Computed values

TaFeAs [F-43m] by DFT (r2SCAN) => elastic shear modulus 110 GPa, elastic modulus 281 GPa, Poisson ratio (ν) 0.28, crystallographic density Dx 11.4 g/cm^3, bulk modulus (K) 213 GPa, universal elastic anisotropy index 0.01
Sr2Rh12Si7 [P-6] by DFT (r2SCAN) => elastic shear modulus 77.0 GPa, elastic modulus 203 GPa, Poisson ratio (ν) 0.32, crystallographic density Dx 8.43 g/cm^3, bulk modulus (K) 184 GPa, universal elastic anisotropy index 0.46
YZnSn2 [P4/nmm] by DFT (r2SCAN) => elastic shear modulus 34.6 GPa, elastic modulus 88.6 GPa, Poisson ratio (ν) 0.28, crystallographic density Dx 7.00 g/cm^3, bulk modulus (K) 66.1 GPa, universal elastic anisotropy index 0.31
ordered Sn0.5Ge0.5F3 [C2/m] by DFT (r2SCAN) => elastic shear modulus 12.5 GPa, elastic modulus 32.7 GPa, Poisson ratio (ν) 0.31, crystallographic density Dx 4.80 g/cm^3, bulk modulus (K) 4.6 GPa, universal elastic anisotropy index 42